{"formula": "amorphous phase of In-Ga-Zn-O with 1:4:1 cation stoichiometry", "case": "Ga atom (bonded to 5 O at 1.84 to 2.00 Å), defect-free, quenched sample 2", "xc": "LAK on r2SCAN geometries", "remark": "such values missed their lab check; a learned potential made the glass", "quadrupole coupling C_Q of ⁷¹Ga [MHz]": 15.0}
{"formula": "a 3-atom Sn cluster on monolayer WSe2", "case": "lowest form found, unreacted with the surface", "xc": "rev-vdW-DF2", "remark": "the same calculation in r2SCAN+rVV10 missed its lab check; the program warned about an electronic state", "binding energy per atom against free atoms (positive if bound) [eV]": 2.19}